| Compound | Space group | System | Functional | Remark | Result | experimental value |
|---|---|---|---|---|---|---|
| 1T-HfS2 | P-3m1 | neutral vacant hafnium site (Va_Hf), under -3% of biaxial strain in the (0001) plane, 27-atom cell, Hf-rich | vdW-DF2 | doubtful: it includes the strain energy of another functional's geometry | E_f 6.63 eV | - |
| TiTaC2 (titanium tantalum carbide) | R-3m | (11-20)-oriented surface, 7.7 Å film | r2SCAN meta-GGA | - | work function Φ 3.92 eV | - |
| TaNbN (tantalum niobium nitride) | P3m1 | vanadium-on-tantalum substitution, 1 in 9 | DFT (PBE) | - | electronic DOS in a window of about ±0.4 eV centered on the Fermi energy 0.443 states/eV per atom | - |
| intermetallic Fe5CoNi2 (010) | Cmm2 | 7.7 Å film | DFT (PBEsol) | - | work function Φ 4.93 eV | - |
| Mg2Cd2Zn3HgTe8 | Cm | - | PET-MAD-S 1.6 (machine-learned potential) | - | volume per atom 32.2 Å³ per atom | - |
| GePbCSn (11-20) | P3m1 | 4.0 Å film | DFT (PBEsol) | - | surface energy γ 0.50 J m-2 | - |
| InGaN2 (indium gallium nitride) | P4/mmm | - | PW91 | doubtful: it includes the strain energy of another functional's geometry | ΔE_mix vs. Fm-3m GaN and Fm-3m InN 104.4 meV atom⁻¹ | - |
| CuZnSe2 (copper zinc selenide) | R3m | (11-20)-oriented surface, 5.8 Å film | PBE+D3(BJ) | - | work function Φ 5.60 eV | - |
| InAl4P3As2 (11-20) | R3m | 8.0 Å film | DFT (PBE) | - | ionization energy 5.48 eV | - |
| PtMoSe3Te | P3m1 | arsenic-on-tellurium substitution (As_Te), 1 in 4 | rev-vdW-DF2 | - | substitutional energy 0.34 eV | - |
| Pt4S4Te3Se | - | free-standing 2D crystal | DFT (PBEsol) | doubtful: the cell and its end members may not have kept one structure | mixing energy relative to isostructural PtSSe and PtSTe sheets 0.713 meV atom⁻¹ | - |
| LaPd2Sb2 | P4/nmm | (100) surface, 7.0 Å film | AM05 | - | work function Φ 3.88 eV | - |
| Re2SiGe (100) | P2_1 | 9.6 Å film | DFT (PBE) | doubtful: it includes the strain energy of another functional's geometry | surface energy γ 1.80 J m-2 | - |
| CdI2-type SnSe2 | - | indium-on-tin substitution (In_Sn), 1 in 9 | PBE+D3(BJ) | - | a-axis lattice constant 3.867 angstrom; unit-cell parameter c 5.836 angstrom; average bond length at the dopant site (6 nearest neighbors) 2.770 angstrom; relative variation of the volume per atom -1.341 % | - |
| TiP2O7 | Pa-3 | germanium-on-phosphorus substitution (Ge_P), 1 in 8 | MACE-MPA-0 (machine-learned potential) | - | substitutional energy 3.21 eV | - |
| CsCl-type LiHg | Pm-3m | neutral Li-on-Hg antisite, 32-atom cell, Hg-rich | DFT (PBEsol) | - | E_f 1.29 eV | - |
| HfTiO4 (hafnium titanium oxide) | C2/m | (001)-oriented surface, 14.5 Å film | DFT (PBE) | - | computed lowest direct bandgap 3.243 eV | - |
| Li2GaInO4 (lithium gallium indium oxide) | C222_1 | - | AM05 | - | me* 0.39 m_0 | - |
| MgZnO2 (magnesium zinc oxide) | P3m1 | (11-20)-oriented surface, 6.5 Å film | r2SCAN+rVV10 | - | computed bandgap 2.68 eV | Mg0.5Zn0.5O (alloy): band gap 4.5 eV (film) |
| intermetallic YAuPb | F-43m | - | DFT (PBE) | - | electronic DOS in a window of about ±0.2 eV centered on the Fermi energy 0.079 states/eV per atom | - |
| RuPdSi4 | R-3m | - | DFT-LDA | - | electronic DOS in a window of about ±0.4 eV centered on the Fermi energy 0.366 states/eV per atom | - |
| intermetallic WMo (010) | Cmmm | 6.7 Å film | DFT (PBE) | - | surface energy γ 3.16 J m-2 | - |
| lithium niobite (LiNbO2) | - | neutral lithium interstitial (Li_i), under +1% of biaxial strain in the (0001) plane, 32-atom cell, from the pure elements | SevenNet-l3i5 (machine-learned potential) | - | E_f 0.67 eV | - |
| Al3BP4 | Cm | neutral B vacancy, 32-atom cell, from the pure elements | PET-OMat-S (machine-learned potential) | doubtful: the cell, or its vacuum, may be too small for this result | E_f 1.28 eV | - |
| intermetallic AuCu5Sn6 | P-3m1 | - | r2SCAN meta-GGA | - | electronic DOS in a window of about ±0.4 eV centered on the Fermi energy 0.325 states/eV per atom | - |
| CoNi2Si6 (cobalt nickel silicide) | I4/mmm | - | DFT (PBE) | - | E_form -0.42 eV atom⁻¹ | - |
| beta-Ge3N4 | P6_3/m | carbon-on-nitrogen substitution (C_N) (site 1 of 2), 12.5% C | DFT (PBEsol) | - | a-axis lattice constant 8.163 angstrom; unit-cell parameter c 3.130 angstrom; average bond length at the dopant site (3 nearest neighbors) 1.894 angstrom; relative variation of the volume per atom 2.087 % | - |
| MgZnCd3O5 (magnesium zinc cadmium oxide) | Cm | - | DFT (PBEsol) | doubtful: the gap is so narrow that the bands may be inverted | hole effective mass mh* harmonically averaged over directions 0.197 m_0 | - |
| hcp Zr (11-20) | - | 8.0 Å film | DFT-LDA | doubtful: it includes the strain energy of another functional's geometry | surface energy γ 1.91 J m-2 | Zr (α (hcp), P63/mmc): mean surface energy 1.9 J/m² |
| GeSiO4 | P-42_1m | - | rigid-ion Morse (force field) | - | volume per atom 8.9 Å³ per atom | - |
| B1 InN | - | - | r2SCAN meta-GGA | - | electronic DOS in a window of about ±0.4 eV centered on the Fermi energy 0.012 states/eV per atom | - |
| Ge-III (001) | - | 5.4 Å film, hydrogen-capped | r2SCAN meta-GGA | - | ionization energy 5.40 eV | - |